DFT results

According to r2SCAN meta-GGA, Y6Ag5 (Immm) has an electrons per atom (filled shells, Y 4d) of 2.1, a band centre from the Fermi level (filled shells, Y 4d) of -1.73 eV, an electrons per atom (filled shells, Ag 4d) of 9.7 and a band centre from the Fermi level (filled shells, Ag 4d) of -5.31 eV.
At the r2SCAN meta-GGA level, UAu2Al2 (P4/nmm) shows a net magnetic moment of 0.0 μB/atom.
At the r2SCAN+rVV10 level, Ba3InSe4Br (I4/mcm) shows a mean Bader basin volume (Ba) of 27.1 Å³, a mean Bader basin volume (In) of 19.2 Å³, a mean Bader basin volume (Se) of 36.7 Å³ and a mean Bader basin volume (Br) of 33.9 Å³.
According to HSE06 hybrid DFT, HfWO4 (Cmmm) has a theoretical least direct gap of 1.09 eV.
According to r2SCAN meta-GGA, ThRuSb2 (P4/nmm) has a theoretical band gap with spin-orbit coupling of 0.00 eV.
According to r2SCAN meta-GGA, Li4CoH6 (P4/mnc) has an electrons per atom (filled shells, Co 3d) of 8.1, a band centre from the Fermi level (filled shells, Co 3d) of -3.29 eV, an electrons per atom (filled shells, H 1s) of 1.4 and a band centre from the Fermi level (filled shells, H 1s) of -5.79 eV.
At the r2SCAN shifted to the HSE06 gap level, Gd2Mo4O15 (P-1) shows a refractive index at long wavelengths of 2.06, an electronic permittivity of 4.24, a refractive index at 589 nm of 2.12, a birefringence at long wavelengths of 0.057, a birefringence at 589 nm of 0.064 and a Abbe number of 23.
At the r2SCAN+SOC level, C15H8ClNO2 (P-1) shows a valence spin splitting of 0.00 meV, a valence spin splitting coefficient α of 0.00 eV Å, a conduction spin splitting of 0.00 meV and a conduction spin splitting coefficient α of 0.00 eV Å.
According to r2SCAN meta-GGA, Y4Ni2SnGe4 (C2/m) has a nearest neighbours (Ni–Ge) of 2.36 Å, a nearest neighbours (Sn–Ge) of 2.91 Å and a nearest neighbours (Y–Ge) of 2.92 Å.
According to r2SCAN meta-GGA, BaCuZnSi2 (I-4m2) has a colour CIELAB (L*) of 72, a colour CIELAB (a*) of -1, a colour CIELAB (b*) of -3 and a colour CIELAB (C*) of 3.
At the r2SCAN meta-GGA level, CrZrSe3 (R-3) shows a nearest neighbours (Cr–Se) of 2.57 Å and a nearest neighbours (Zr–Se) of 2.68 Å.
At the r2SCAN+SOC level, La2MgZnTe5 (Cmc21) shows a valence spin splitting of 0.00 meV, a valence spin splitting coefficient α of 0.09 eV Å and a conduction spin splitting of 0.00 meV.